1. amorphous GaZnO_x with Ga/Zn = 5/1 (atomic ratio): G0W0@r²SCAN (remark: a learned potential made the glass; larger cells give narrower gaps) calculated band gap including tail states 4.17 eV